At the r²SCAN level, Al₃CuNi₂ in P3̄m1, trigonal shows a V/N of 12.1 A^3/atom.
At the GGA-PBEsol level, ordered CdSe₀.₅S₀.₅ in P4̄m2, tetragonal shows a V/N of 26.5 A^3/atom.
According to GGA-PBEsol, LaLuY2O6 in Pm (-0.5% uniaxial strain along [100]) has a V/N of 13.7 A^3/atom.
According to GGA-PBEsol, NiIr₄ in R3̄m, rhombohedral (-3% biaxial strain in the (0001) plane) has a V/N of 12.9 A^3/atom.
At the CHGNet 0.3.0+D3(BJ) (machine-learned potential) level, SrHfNbVO8 in Cm shows a V/N of 16.0 A^3/atom.
According to SevenNet-0 (machine-learned potential), Ni₂Nb in Cmcm, orthorhombic (+0.8% biaxial strain in the (001) plane) has a V/N of 13.1 A^3/atom.
According to PET-MAD-S 1.6 (machine-learned potential), LuO₂ in P1̄, triclinic has a V/N of 12.4 A^3/atom.
According to PET-OMAD-S (machine-learned potential), Zn₃PdBa in I4mm, tetragonal has a V/N of 20.8 A^3/atom.